Computed values

When W2ReMo2S6Se4 in Cm is calculated with vdW-DF3-opt1 (remark: doubtful: it includes the strain energy of another functional's geometry), the ΔE_mix vs. Cm W2Mo3S6Se4 and Cm W2Re3S6Se4 is 21.48 meV/atom.